Computed values

Within rVV10, Zr4TiS3Se7 (P3m1) (remark: doubtful: the gap is so narrow that the bands may be crossed or inverted) is found to have a calculated smallest direct gap of 0.225 eV.
PtCo2FeN (P4/mmm) was studied in r²SCAN, where its formation energy equals -0.16 eV per atom.